Simulation summary

r2SCAN meta-GGA gives hexagonal Mn4ZnInN2 (No. 187) a resistivity × MFP, worst axis of 43.3 ×10⁻¹⁶ Ω m². r2SCAN meta-GGA gives tetragonal Y2Rh5As2 (No. 123) a resistivity × MFP, worst axis of 25.5 ×10⁻¹⁶ Ω m². r2SCAN meta-GGA gives tetragonal Ca5Ag4Zn (No. 123) a resistivity × MFP, worst axis of 11.7 ×10⁻¹⁶ Ω m². r2SCAN meta-GGA predicts that hexagonal Y2Pt3Zn (No. 194) has a resistivity × MFP, worst axis of 23.1 ×10⁻¹⁶ Ω m². r2SCAN meta-GGA gives hexagonal HfZrCTe (No. 187) a resistivity × MFP, worst axis of 46.8 ×10⁻¹⁶ Ω m². r2SCAN meta-GGA predicts that tetragonal Co3Ni (No. 123) has a resistivity × MFP, worst axis of 7.50 ×10⁻¹⁶ Ω m² and a degree of spin polarization of the current of 52 %. r2SCAN meta-GGA gives Cu3MnSe4 (I-42m) a resistivity × MFP, worst axis of 16.6 ×10⁻¹⁶ Ω m² and a degree of spin polarization of the current of 97 %. r2SCAN meta-GGA predicts that orthorhombic AcNiSn2 (No. 63) has a resistivity × MFP, worst axis of 29.0 ×10⁻¹⁶ Ω m². r2SCAN meta-GGA predicts that tetragonal K2PaTeO6 (No. 99) has a resistivity × MFP, worst axis of 143 ×10⁻¹⁶ Ω m². r2SCAN meta-GGA predicts that triclinic Ag3Ga4 (No. 2) has a resistivity × MFP, worst axis of 14.7 ×10⁻¹⁶ Ω m². r2SCAN meta-GGA predicts that tetragonal VPd6Al (No. 123) has a resistivity × MFP, worst axis of 31.1 ×10⁻¹⁶ Ω m². r2SCAN meta-GGA gives Hf2MnAl3 (R-3m) a resistivity × MFP, worst axis of 30.6 ×10⁻¹⁶ Ω m². r2SCAN meta-GGA gives trigonal Hf3ZrAs2P2 (No. 156) a resistivity × MFP, worst axis of 45.6 ×10⁻¹⁶ Ω m². r2SCAN meta-GGA gives tetragonal MgTiCu4Zn2 (No. 123) a resistivity × MFP, worst axis of 14.6 ×10⁻¹⁶ Ω m². r2SCAN meta-GGA predicts that tetragonal SrCaMgZn (No. 99) has a resistivity × MFP, worst axis of 15.8 ×10⁻¹⁶ Ω m². r2SCAN meta-GGA predicts that orthorhombic Sc3RhGa2AlSn2 (No. 38) has a resistivity × MFP, worst axis of 30.2 ×10⁻¹⁶ Ω m². r2SCAN meta-GGA gives YCoAl5 (P4/mmm) a resistivity × MFP, worst axis of 40.6 ×10⁻¹⁶ Ω m². r2SCAN meta-GGA gives Pd3Se2 (Cmcm) a resistivity × MFP, worst axis of 23.0 ×10⁻¹⁶ Ω m². r2SCAN+rVV10 gives SrY3Se4 (Cmmm) a resistivity × MFP, worst axis of 17.6 ×10⁻¹⁶ Ω m². r2SCAN+rVV10 predicts that monoclinic Ba4PdTeI2 (No. 10) has a resistivity × MFP, worst axis of 152 ×10⁻¹⁶ Ω m² and a degree of spin polarization of the current of 27 %. r2SCAN meta-GGA gives tetragonal Y2Pt4AgAl3 (No. 115) a resistivity × MFP, worst axis of 23.6 ×10⁻¹⁶ Ω m². r2SCAN meta-GGA predicts that tetragonal CoPt12Ga3 (No. 123) has a resistivity × MFP, worst axis of 15.3 ×10⁻¹⁶ Ω m² and a degree of spin polarization of the current of 5 %. r2SCAN meta-GGA predicts that tetragonal MgZr3 (No. 139) has a resistivity × MFP, worst axis of 31.5 ×10⁻¹⁶ Ω m². r2SCAN meta-GGA predicts that tetragonal MoPt12In3 (No. 123) has a resistivity × MFP, worst axis of 35.6 ×10⁻¹⁶ Ω m² and a degree of spin polarization of the current of 13 %.